Simulation summary

DFT (PBEsol) gives orthorhombic LaNiC2 (lanthanum nickel carbide) (space group No. 38) a formation energy per atom of -0.30 eV per atom.
DFT (PBEsol) gives trigonal Cd2Hg4S3Te3 (space group No. 156) a formation energy per atom of -0.25 eV per atom.
SevenNet-0 (machine-learned potential) predicts that CoPt2PdSi4 (space group Pm) has a formation energy per atom of -0.62 eV per atom.
rev-vdW-DF2 predicts that trigonal ordered GaSe0.5S0.5 (space group No. 164) (P-3m1 configuration, 17% heteroatomic pairs) (remark: doubtful: it includes the strain energy of another functional's geometry) has a formation energy per atom of -0.65 eV per atom.